| Formula | Space group | Case | Theory | Result |
|---|---|---|---|---|
| In$_2$TeSe | P3m1, #156 | P3m1 ordering, 17% unlike pairs | HSE06+D3 | density 5.477 g/cm³; mean distance to the nearest neighbour 2.737 Å; lattice constant a 4.176 Å; lattice constant c 35.03 Å |
| PbHg4Se2Te3 | I-4m2 | - | r2SCAN meta-GGA | density 7.305 g/cm³; mean distance to the nearest neighbour 2.794 Å; lattice constant a 4.594 Å; lattice constant c 33.40 Å; mean distance from the Hg site to its 4 nearest neighbours 2.775 Å |